First-principles data

formula; space group; case; method; remark; result
SnGe; Pmma; -; LDA; -; N(E) within ~0.4 eV of EF 0.084 states/eV per atom
CuInAl; Amm2; Hg substituting for In (next to 9 Al, 4 Cu and 2 In), 25% Hg; r²SCAN; -; N(E) within ~0.4 eV of EF 0.336 states/eV per atom
orthorhombic osmium diboride; -; Os-site Fe (Fe_Os), sublattice concentration 1/8; r²SCAN; -; N(E) within ~0.4 eV of EF 0.235 states/eV per atom
hexagonal SrCu₅; P6/mmm; neutral Sr-site vacancy (V_Sr), biaxially strained by +3% in the (0001) plane, cell of 36 atoms; GGA-PBE; -; N(E) within ~0.4 eV of EF 0.375 states/eV per atom
Ti6BGa2; P-62m; -; LDA; -; N(E) within ~0.4 eV of EF 1.074 states/eV per atom
WVS4; P-6m2; -; LDA (VWN); -; "N(E) within ~0.4 eV of EF 0.402 states/eV per atom; maximum site-projected spin moment 0.000 μB"
Heusler NbRu₂Al; -; neutral Nb-on-Al antisite defect (Nb_Al), 32 atoms/cell; GGA-PBE; doubtful; N(E) within ~0.4 eV of EF 0.264 states/eV per atom
monoclinic Pt₂SSe₃; P2/m; -; MS2; -; N(E) within ~0.4 eV of EF 0.177 states/eV per atom
orthorhombic Al₃B₄N₆P; Imm2; -; GGA-PBE; -; N(E) within ~0.4 eV of EF 0.077 states/eV per atom
Sr2PtAgAs2; P-6m2; neutral Ag-on-As antisite (next to 3 Ag), 24-atom cell; BLYP; doubtful: the average over energy may be far from the value at the Fermi level itself, and can even change the other way; N(E) within ~0.4 eV of EF 0.274 states/eV per atom
triclinic CoRhAgCu; P1; -; LDA; -; "N(E) within ~0.4 eV of EF 1.071 states/eV per atom; spin polarisation in the vicinity of the Fermi level -35.10 %; maximum site-projected spin moment 1.646 μB"
tetragonal Hf₂Au; I4/mmm; -; GGA-PBEsol; -; N(E) within ~0.4 eV of EF 0.484 states/eV per atom
gallium-I; -; Al at a substitutional site (Al_Ga), sublattice concentration 1/32; GGA-PBEsol; -; N(E) within ~0.4 eV of EF 0.221 states/eV per atom
cubic Fe₆AlInC₂; Fm-3m; Fe-site Hf (Hf_Fe), 8.33% Hf substitution; r2SCAN+rVV10; -; "N(E) within ~0.4 eV of EF 0.633 states/eV per atom; spin polarisation in the vicinity of the Fermi level -46.88 %; total spin magnetic moment of the cell 23.86 μB; maximum site-projected spin moment 2.306 μB"
tetragonal molybdenum disilicide; -; neutral Si-site vacancy (V_Si), 27 atoms/cell; GGA-PBEsol; -; N(E) within ~0.4 eV of EF 0.377 states/eV per atom
tetragonal LaIn; I4/mmm; -; GGA-PBEsol; -; N(E) within ~0.4 eV of EF 0.950 states/eV per atom
rhombohedral Zr₂CN; R-3m; -; GGA-PBEsol; -; N(E) within ~0.4 eV of EF 0.254 states/eV per atom
trigonal W₂MoCrN₄; P3m1; neutral Cr-on-Mo antisite defect (Cr_Mo), 32 atoms/cell; GGA-PBE; -; "N(E) within ~0.4 eV of EF 0.540 states/eV per atom; total spin magnetic moment of the cell 0.011 μB; maximum site-projected spin moment 0.013 μB"
orthorhombic nickel monoaluminide; Cmmm; Ni-site Mn (Mn_Ni), 25% Mn doping, +1.6% biaxial strain in the (110) plane; GGA-PBEsol; -; N(E) within ~0.4 eV of EF 0.393 states/eV per atom
cubic Pt₃Rh; Pm-3m; -; GGA-PBEsol; doubtful: the average over energy may be far from the value at the Fermi level itself, and can even change the other way; N(E) within ~0.4 eV of EF 1.579 states/eV per atom
trigonal NbWAl₁₀; P312; Nb-site Ta (Ta_Nb), sublattice concentration 1/4; r²SCAN; doubtful; N(E) within ~0.4 eV of EF 0.263 states/eV per atom
B2 AlRh; Pm-3m; -; PW91; doubtful; N(E) within ~0.4 eV of EF 0.308 states/eV per atom
tetragonal tantalum carbide; I4/mmm; biaxially strained by -1.6% in the (001) plane; GGA-PBE; -; N(E) within ~0.4 eV of EF 0.308 states/eV per atom
hexagonal Ba₂Ag₂CS; P-6m2; -; GGA-PBEsol; -; N(E) within ~0.4 eV of EF 0.208 states/eV per atom
trigonal NbMoS₂Se₂; P3m1; Mo-site Sb (Sb_Mo), sublattice concentration 1/4; RPBE; -; N(E) within ~0.4 eV of EF 0.488 states/eV per atom
rocksalt hafnium nitride; Fm-3m; -; r2SCAN+SOC; -; N(E) within ~0.4 eV of EF 0.289 states/eV per atom
orthorhombic SnGe₇; Amm2; -; rSCAN; -; N(E) within ~0.4 eV of EF 0.039 states/eV per atom
rhombohedral NbMoAl₁₀; R-3; neutral Mo-site vacancy (V_Mo), 48 atoms/cell; rev-vdW-DF2; -; N(E) within ~0.4 eV of EF 0.269 states/eV per atom
trigonal SnPtSe₄; P-3m1; -; LDA; -; N(E) within ~0.4 eV of EF 0.222 states/eV per atom
hexagonal YRu₃B₂; P6/mmm; -; GGA-PBEsol; -; N(E) within ~0.4 eV of EF 0.681 states/eV per atom
cubic Cr₂VO₄; Fd-3m; neutral O-site vacancy (v_O), 28 atoms/cell; GGA-PBEsol; -; "N(E) within ~0.4 eV of EF 0.574 states/eV per atom; spin polarisation in the vicinity of the Fermi level 42.97 %; total spin magnetic moment of the cell 34.6 μB; maximum site-projected spin moment 2.990 μB"
monoclinic AgAl₃; C2/m; -; r²SCAN; doubtful; N(E) within ~0.4 eV of EF 0.300 states/eV per atom